Simulation summary

* Cd<sub>3</sub>Hg<sub>2</sub>S<sub>4</sub>Te [#44], +3% biaxial strain in the (100) plane: Stillinger-Weber (force field) volume 27.5 Å3/atom
* ZnHg<sub>3</sub>S<sub>2</sub>Te<sub>2</sub> [#160]: PET-MAD-S 1.6 (machine-learned potential) volume 28.9 Å3/atom
* cadmium tin oxide (Cd<sub>2</sub>Sn<sub>3</sub>O<sub>8</sub>) [#12], at 6 GPa: r2SCAN lattice parameter a 10.81 angstrom, b lattice parameter 6.254 angstrom, lattice constant c 5.298 angstrom, mass density 6.989 g/cc, average nearest-neighbor distance ⟨d<sub>NN</sub>⟩ 2.066 angstrom, smallest first-neighbour distance of cadmium 2.194 angstrom
* sodium gadolinium selenide (NaGdSe<sub>2</sub>) [#166], -2.4% biaxial strain in the (0001) plane: PBEsol0 computed band gap 2.67 eV
* SrCaNI [#164], -1.5% biaxial strain in the (0001) plane: MACE-MPA-0+D3(BJ) (machine-learned potential) E<sub>strain</sub> 4.427 meV per atom, mean in-plane stress (negative in compression) -2.002 GPa
* Sc<sub>4</sub>PAsBiSb [#10]: PET-OMat-S (machine-learned potential) bulk modulus B 73 GPa
* MnPd2Pb [Fm-3m]: PET-OMat-S (machine-learned potential) volume 17.6 Å3/atom
* calcium magnesium selenide (CaMg<sub>5</sub>Se<sub>6</sub>) [#12], +0.5% biaxial strain in the (100) plane: PBEsol lowest zone-center optical phonon frequency (negative if imaginary) 91.15 cm⁻¹, mean clamped-ion dielectric constant 6.602, static refractive index n(0) averaged over directions 2.569
* ScTiRe4 [F-43m]: LDA N(E) within ~0.4 eV of E<sub>F</sub> 0.943 states/eV per atom
* ZrCuAg intermetallic [#129]: MACE-MPA-0 (machine-learned potential) (remark: doubtful: it relaxed to a cell whose proportions differ from the given one's by over 8%) E<sub>form</sub> -0.07 eV per atom
* Cu<sub>2</sub>InAlS<sub>2</sub>Se<sub>2</sub> [#1]: HSE06 (remark: without LO-TO splitting) top zone-centre optical mode 423 cm⁻¹
* rock-salt SrO, +1% uniaxial strain along [110], other dimensions held: PBEsol computed band gap 3.19 eV; vs experiment: unstrained SrO (Fm-3m): band gap 5.8 eV
* SmIr<sub>2</sub>Sn<sub>2</sub> intermetallic [#139]: MACE-MPA-0 (machine-learned potential) (remark: without LO-TO splitting) top zone-centre optical mode 223 cm⁻¹
* La<sub>2</sub>Pt<sub>2</sub>Mg intermetallic [#71]: MS-B86bl computed band gap 0.00 eV
* Na2CdGeSeS3 [Cm]: PBEsol mean clamped-ion dielectric constant 5.982, static refractive index n(0) averaged over directions 2.446
* 4H-ZnS, +1% uniaxial strain along [0001]: HSE06+BSE BSE refractive index at 589 nm 2.626; vs experiment: unstrained ZnS (phase not stated): refractive index 2.35 (visible to near-IR)
* WNb intermetallic [#11]: PBEsol volume 16.4 Å3/atom
* TiNb<sub>2</sub>CN<sub>2</sub> [#156]: PBEsol E<sub>form</sub> -1.01 eV per atom
* LuNbO4 [Cmcm]: HISS computed band gap 6.64 eV
* Ge [P42/mnm]: r2SCAN VRH shear modulus G 38.18 GPa, Hill-averaged Young's modulus 94.29 GPa, relative energy (diamond lattice taken as zero) 113.0 meV per atom, polycrystalline Poisson's ratio ν (Hill average) 0.235, empirical Vickers hardness estimate 5.765 GPa; vs experiment: Ge (Fd-3m): shear modulus 54.8 GPa, Young's modulus 132 GPa, Poisson's ratio 0.28, Knoop hardness 750 kgf/mm²
* Ru<sub>4</sub>RhPt intermetallic [#187]: optPBE-vdW computed band gap 0.00 eV
* beta-TeO<sub>3</sub>: M06-SX computed minimum direct energy gap 3.424 eV
* cesium gold magnesium telluride (CsAuMgTe<sub>2</sub>) [#67], -1.5% biaxial strain in the (010) plane: r2SCAN computed band gap 2.49 eV
* magnesium mercury zinc sulfide (MgHg<sub>2</sub>Zn<sub>3</sub>S<sub>6</sub>) [#8]: PBEsol bulk modulus B 68 GPa